Computed values

Crystal; System; Theory; Distance from the H atom to its nearest neighbour, Ga (charge +2) [Å]; Displacement of the H atom from the lattice site (charge +2) [Å]; Distance from the H atom to its nearest neighbour, Ga (charge 0) [Å]; Displacement of the H atom from the lattice site (charge 0) [Å]; Distance from the H atom to its nearest neighbour, Ga (charge -2) [Å]; Displacement of the H atom from the lattice site (charge -2) [Å]
GaSb; H substituting for Sb (H_Sb); r2SCAN+rVV10; 1.56; 0.96; 1.65; 0.97; 1.66; 1.18